Task: estimate the r²SCAN molecular dynamics result for the recoil ejection of F from the surface of fluorinated monoclinic HfO2(001), with 7.6 bridging F per nm², then modified (added HF: 0.9 per nm²) (outermost F atom with 1 F-Hf bond to the surface, 8.155 eV recoil along the outward surface normal, 1.06 nm² cell, 0 K, single trajectory) (remark: the fragment may still share charge with the slab where its flight was stopped).
Answer: kinetic energy of the F along the normal (at 6.09 fs) 6.87 eV, kinetic energy of the F along the normal (at 12.93 fs) 5.22 eV, kinetic energy of the F along the normal (at 19.37 fs) 4.14 eV, kinetic energy of the F along the normal (at 28.06 fs) 3.20 eV, kinetic energy of the F along the normal (at 37.06 fs) 2.62 eV and kinetic energy of the F along the normal (at 47.56 fs) 2.27 eV

Q: What does RPBE at r²SCAN's lattice give for the Al-B pair (AlSi–BSi) in β-carborundum (3C polytype, charge -1, Cs symmetry, local vibrational mode: the highest of 2, mainly a stretch of C-B, in a phonon gap) (remark: its lab check passed, but had no case like this)?
A: The harmonic wavenumber is 708 cm-1.

Task: estimate the DFT-r2SCAN result for Zr on Mg's site in MgZnO2 [Pmc21] (an ordered alloy).
Answer: distance from the Zr atom to its nearest neighbour, O (charge +2) 2.00 Å and displacement of the Zr atom from the lattice site (charge +2) 0.07 Å

Task: estimate the DFT-r2SCAN result for vacancy-assisted Ca migration in RuAl (ruthenium monoaluminide) [#221] (on the Al sublattice, in a pair with one Al vacancy) (remark: this method missed its lab check; an upper bound; the vacancy wasn't relaxed in its final electronic state).
Answer: activation energy of diffusion at a fixed vacancy concentration 3.09 eV

Q: What does LAK on r²SCAN geometries give for a Ga atom (bonded to 4 O; 3.98 Å from the defect) at an O vacancy holding two H (charge +2; as one H on metal and a hydroxyl; the missing O was bonded to 1 Ga and 2 Zn; nearest metals Ga at 1.7 Å, Zn at 2.1 Å, Zn at 2.1 Å, Zn at 2.9 Å and Zn at 3.8 Å) in amorphous ternary oxide containing gallium and zinc in a mole ratio of 1 to 1 (remark: such values missed their lab check; a learned potential made the glass)?
A: The quadrupole coupling C_Q of ⁷¹Ga is 13.8 MHz.

Task: estimate the r²SCAN+rVV10 result for zinc blende AlN with Sr on 16.7% of the cation sites and Ti on 16.7% of the cation sites (stress-free, one quasi-random Al32Sr8Ti8N48 cell).
Answer: effective coordination number of N 3.4 and mean bond length of N 1.919 Å

Task: estimate the HSE06 on r²SCAN geometries result for Fd-3m diamond containing 1.4×10²¹ cm⁻³ of substitutional Sb (0.781% of all C sites) (periodic neutral impurities, r2SCAN lattice of the undoped host, spin-orbit coupling neglected) (remark: not checked against measurements).
Answer: number of free electrons per dopant 1 and theoretical band gap of the undoped host 5.295 eV

Task: estimate the r²SCAN ΔSCF on r²SCAN+rVV10 geometries result for a surface Rh atom (bonded to H and 9 Rh; level with the adsorbate-free surface's top heavy atom; one of 3 alike) beside the adsorbed product of the step H2O → OH* + H* (H2O dissociates at a bond to H) on clean Rh(111) surface (areal coverage of 1.01 per square nanometer) (remark: the product may have lower forms).
Answer: core-level Rh 3d5/2 binding energy (from the Fermi level, calibrated to one measured line) 306.82 eV, core-level Rh 3d5/2 binding-energy shift (relative to the substrate's own line) -0.40 eV, initial-state part of the Rh 3d5/2 shift (relative to the substrate's own line) -0.45 eV and final-state (screening) part of the Rh 3d5/2 shift (relative to the substrate's own line) 0.05 eV

Task: estimate the rev-vdW-DF2 result for CoCp(CO)2 adsorbed on Co/Si-terminated CoSi(100) precovered with 1.9 (Cp) per nm² (surface cell area 1.56 nm²) (remark: an adsorbed state may be short-lived).
Answer: shortest bond from adsorbate Co to surface Si 2.32 Å, shortest bond from adsorbate Co to surface Co 2.59 Å, shortest bond from adsorbate C to surface Co 1.84 Å, shortest bond from adsorbate C to surface Si 2.13 Å, shortest bond from adsorbate O to surface Co 2.08 Å and longest Co-C bond length within the adsorbate 2.14 Å

Task: estimate the rev-vdW-DF2 result for the N adatom on the stepped Ir(211) surface (9.6 N/nm² adlayer (7 per cell), weakest-bound atom in its most stable position, in the presence of the other adatoms) (remark: metastable, as a structure with two adatoms bonded lies lower).
Answer: height of N above the clean surface's top atoms 0.23 Å, distance from N to the nearest Ir 1.96 Å, distance from N to the nearest other N of the layer 2.75 Å and Bader charge of N -0.62 e

Q: What does DFT-HSE06 give for substitutional Na on the In site (NaIn) in InAl3As4 [#215] (chemically ordered alloy) (remark: a further charge may be stable)?
A: The highest stable charge is 0.00 e and the lowest stable charge is -2 e.

Q: What does r²SCAN on HSE06 geometries give for substitutional vanadium on the Hf site in hafnon (hafnium(IV) silicate) (charge -2, spin 3/2, about C2v symmetry, nucleus: O with 1 Si at 1.60 Å, 1 Hf at 2.16 Å and 1 V at 2.22 Å, 2.22 Å from the atom with the most spin, mean of 2 alike)?
A: The quadrupole coupling eQVzz/h of ¹⁷O is -2.62 MHz and the net spin on the atom (in its Voronoi cell) is 0.028 electrons.

Task: estimate the DFT-r2SCAN result for an In atom (bonded to 5 O; to 6 O without the defect; 2.12 Å from the defect) at an O vacancy (charge 0; the missing O was bonded to 3 In and 1 Zn; nearest metals In at 1.6 Å, In at 2.1 Å, In at 2.4 Å, Zn at 2.7 Å and In at 3.7 Å) in amorphous ternary oxide containing indium and zinc in a mole ratio of 2 to 1 (remark: not checked against measurements; a learned potential made the glass; it may ionize in a larger cell; with the core hole its sign may differ).
Answer: initial-state In 1s binding-energy shift (relative to its element's mean in the defect-free film) -0.03 eV and initial-state In 1s binding-energy shift (relative to the same atom without the defect) 0.38 eV

Task: estimate the HSE06 on r²SCAN geometries result for an In atom (with a share of the trapped electrons; neighbours O at 2.06, 2.15 and 2.33 Å; nearest metal Zn at 2.61 Å; 5.18 Å from the defect) at interstitial H (charge -1; as a hydroxyl; nearest metals Zn at 2.3 Å, Zn at 2.3 Å, Zn at 2.5 Å, Zn at 2.5 Å and In at 2.6 Å) in amorphous ternary oxide containing indium and zinc in a mole ratio of 1 to 5 (remark: such values missed their lab check, which had only other elements; a learned potential made the glass; it may ionize in a larger cell; metals trap two of the electrons, and in HSE06 such forms are almost never as stable as charge +1).
Answer: quadrupole coupling C_Q of ¹¹⁵In -400 MHz and field-gradient asymmetry η 0.55

Task: estimate the DFT-r2SCAN result for CaAg2 [#74] (remark: not checked against measurements).
Answer: electron-phonon coupling constant λ 0.191, transport electron-phonon coupling constant λ_tr (along a) 0.170, transport electron-phonon coupling constant λ_tr (along b) 0.203, transport electron-phonon coupling constant λ_tr (along c) 0.176 and logarithmic average phonon energy ω_log 8.98 meV

Q: What does LC-ωPBE-D3(BJ)/SMD//B3LYP-D4 give for Si–Si bond breaking in Si(OH)3–SiH2CH3 by HF2⁻ in aqueous medium, a molecular model of carbon-doped silicon (microsolvated by 3 extra waters, 1 mol/L etchant, associative route, not the most favorable path found) (remark: this method missed its lab check)?
A: The Gibbs energy barrier at 25 °C (largest rise from the reactants or any minimum reached first) is 107.6 kJ/mol.